Computed values

Formula	Space group	System	Method	Remark	Result
monoclinic HfO2	P21/c	Al on Hf's site next to Lu on Hf's site, charge -1, spin 1/2, about C1 symmetry, nucleus: Hf with 7 O at 2.02 to 2.30 Å, 2.14 Å from the atom with the most spin	DFT-HSE06	this charge is never the stable one	N↑ − N↓ in the atom's Voronoi cell -0.017 electrons; s-orbital spin population in the atom's PAW sphere -0.001 electrons; PAW-sphere p spin population of the atom -0.001 electrons; atomic d spin population ρd (PAW sphere) -0.017 electrons
diamond cubic Si	Fd-3m, No. 227	substitutional Ge atom adjacent to a substitutional Se atom (Ge_Si–Se_Si), charge +1, spin 1/2, about C3v symmetry, nucleus: Se with 3 Si at 2.49 to 2.51 Å and 1 Ge at 2.66 Å, part of the defect, 2.66 Å from the atom with the most spin	DFT-HSE06	probably depends on the cell's size	N↑ − N↓ in the atom's Voronoi cell 0.026 electrons; s-orbital spin population in the atom's PAW sphere 0.050 electrons; PAW-sphere p spin population of the atom -0.027 electrons; atomic d spin population ρd (PAW sphere) 0.001 electrons
4H-SiC	-	substitutional Cd impurity at the Si site (Cd_Si), 4H polytype, charge 0, spin 1, on the hexagonal site of Si, about Cs symmetry, nucleus: Si with 4 C at 1.86 to 1.89 Å, 1.86 Å from the atom with the most spin	DFT-HSE06	-	N↑ − N↓ in the atom's Voronoi cell 0.009 electrons; s-orbital spin population in the atom's PAW sphere -0.002 electrons; PAW-sphere p spin population of the atom -0.003 electrons; atomic d spin population ρd (PAW sphere) 0.009 electrons
ordered Hf0.5Zr0.5O2	Pc, No. 7	substitutional Al impurity at the Hf site adjacent to a substitutional W impurity at the Hf site (Al_Hf–W_Hf), polar orthorhombic phase, Hf and Zr in alternate (001) planes, charge -2, spin 3/2, about C1 symmetry, nucleus: W with 6 O at 2.07 to 2.17 Å, part of the defect and with the most spin	r2SCAN on HSE06 geometries	-	N↑ − N↓ in the atom's Voronoi cell 2.145 electrons
zinc-blende GaP	-	substitutional N impurity at the P site adjacent to a P monovacancy (N_P–V_P), charge 0, spin 1/2, about C1 symmetry, nucleus: Ga with 4 P at 2.36 to 2.37 Å, 3.93 Å from the atom with the most spin	DD-PBE0 on HSE06 geometries	this charge is never the stable one	N↑ − N↓ in the atom's Voronoi cell 0.019 electrons
wurtzite AlN	P63mc	Ti on Al's site next to Zr on Al's site, charge -1, spin 1/2, about Cs symmetry, nucleus: Ti with 4 N at 2.01 to 2.09 Å, part of the defect, 2.66 Å from the atom with the most spin	r2SCAN on HSE06 geometries	the ground state is unsure	N↑ − N↓ in the atom's Voronoi cell 0.200 electrons
hexagonal La2O3	P-3m1, No. 164	substitutional Zr impurity at the La site adjacent to H in an interstitial position (Zr_La–H_i), charge +1, spin 1/2, about C1 symmetry, nucleus: La with 7 O at 2.34 to 2.84 Å, 4.78 Å from the atom with the most spin	DFT-HSE06	this charge is never the stable one	N↑ − N↓ in the atom's Voronoi cell 0.005 electrons; s-orbital spin population in the atom's PAW sphere 0.001 electrons; atomic d spin population ρd (PAW sphere) 0.002 electrons; f-projected spin magnetization within the atom's PAW sphere 0.001 electrons
HfSiO4	I41/amd, No. 141	Si-on-Hf antisite adjacent to H in an interstitial position (Si_Hf–H_i), charge +2, spin 1/2, about C1 symmetry, nucleus: Si with 4 O at 1.58 to 1.67 Å, 1.67 Å from the atom with the most spin	PBEsol on HSE06 geometries	-	N↑ − N↓ in the atom's Voronoi cell -0.009 electrons
α-quartz SiO2	P3221	C on O's site next to interstitial Na, charge 0, spin 1/2, about C1 symmetry, nucleus: Si with 3 O at 1.60 to 1.65 Å and 1 C at 1.85 Å, part of the defect, 1.85 Å from the atom with the most spin	DFT-HSE06	-	N↑ − N↓ in the atom's Voronoi cell 0.015 electrons; s-orbital spin population in the atom's PAW sphere -0.005 electrons; PAW-sphere p spin population of the atom -0.005 electrons; atomic d spin population ρd (PAW sphere) 0.007 electrons
cubic Y2O3	Ia-3	Ge on Y's site next to Si on Y's site, charge +1, spin 1/2, on the Y site with 6 O at a mean 2.28 Å and the Y site with 6 O at a mean 2.28 Å, about C1 symmetry, nucleus: Y with 6 O at 2.25 to 2.37 Å, 3.79 Å from the atom with the most spin	DFT-HSE06	this charge is never the stable one	N↑ − N↓ in the atom's Voronoi cell 0.006 electrons; s-orbital spin population in the atom's PAW sphere 0.001 electrons; PAW-sphere p spin population of the atom 0.004 electrons; atomic d spin population ρd (PAW sphere) 0.004 electrons; f-projected spin magnetization within the atom's PAW sphere 0.001 electrons
sapphire (Al2O3)	-	substitutional Ge impurity at the Al site adjacent to a substitutional Mg impurity at the Al site (Ge_Al–Mg_Al), charge +1, spin 1/2, about C1 symmetry, nucleus: Mg with 6 O at 1.93 to 2.11 Å, part of the defect, 2.01 Å from the atom with the most spin	DD-PBE0 on HSE06 geometries	HSE06, which gave the structure, may spread the hole too far	N↑ − N↓ in the atom's Voronoi cell 0.001 electrons